compound & symmetry & case & functional & remark & formation energy [eV/atom] & expt. \\
\hline
ordered Sn$_{0.5}$Ge$_{0.5}$Se$_2$ & #10 & - & rev-vdW-DF2 & - & -0.22 & - \\
Al3GaAs4 & Pm-3m & - & SCAN & - & -0.18 & - \\
rhombohedral BiI3 & R-3 & sheet, 1 layer & PET-OMAD-S+D3(BJ) (machine-learned potential) & - & -0.70 & - \\
Al$_3$PAs$_2$ & #44 & - & LAK & doubtful: it includes the strain energy of another functional's geometry & -0.64 & - \\
BaSr3Hg2Bi4 & Cm & - & DFT (PBEsol) & - & -0.71 & - \\
CsAlBr$_4$ & #62 & - & DFT (PBEsol) & - & -1.65 & - \\
Sc$_6$YGaN$_8$ & #2 & - & DFT-LDA & doubtful: it includes the strain energy of another functional's geometry & -2.22 & - \\
RuNiGe$_2$ & #11 & - & DFT (PBEsol) & - & -0.31 & - \\
LaOI & #129 & two-dimensional structure, 1-layer-thick film & SevenNet-l3i5+D3(BJ) (machine-learned potential) & - & -2.96 & - \\
CsCl-type LiHg & - & - & MACE-MPA-0 (machine-learned potential) & - & -0.37 & formation enthalpy -88 kJ/mol, or -0.456 eV/atom \\
HfN & #194 & - & r2SCAN meta-GGA & - & -1.86 & HfN (NaCl type, Fm-3m): formation enthalpy -369.4 kJ/mol \\
Y2Sc3Al2InN8 & Pmm2 & - & PET-OMat-S (machine-learned potential) & - & -1.30 & - \\